Simulation summary

Calculations on a (11-20)-oriented Hg2Te3Zn surface in No. 156 (d_slab = 4.5 Å) with PBEsol yield a specific surface energy of 0.16 J/m^2. With r2SCAN, we obtain for the (11-20) surface of Ba5Sr2Au2 in P-3m1 (6.7 Å film) a specific surface energy of 0.41 J/m^2. Calculations on a (101)-oriented FeHf4Si surface in No. 124 (d_slab = 8.2 Å) with SevenNet-l3i5 (machine-learned potential) yield a specific surface energy of 1.55 J/m^2. Calculations on the (100) surface of Ti2Co3Al in Cmmm (4.1 Å film) with r²SCAN+rVV10 (remark: doubtful: it includes the strain energy of another functional's geometry) yield a specific surface energy of 2.62 J/m^2. Calculations on a (10-10)-oriented Al2Pt3Sc surface in No. 194 (d_slab = 3.7 Å) with PBEsol yield a specific surface energy of 2.03 J/m^2. Calculations on a (11-20)-oriented INa2O6Sc surface in No. 148 (d_slab = 11.0 Å) with PBEsol yield a specific surface energy of 1.37 J/m^2. With optB88-vdW, we obtain for a (110)-oriented Hf2MnRh surface in No. 123 (d_slab = 8.9 Å) (remark: doubtful: it includes the strain energy of another functional's geometry) a specific surface energy of 2.40 J/m^2. Calculations on the (010) surface of Ti4Mo3 in Cm (6.3 Å film) with PBEsol yield a specific surface energy of 2.66 J/m^2.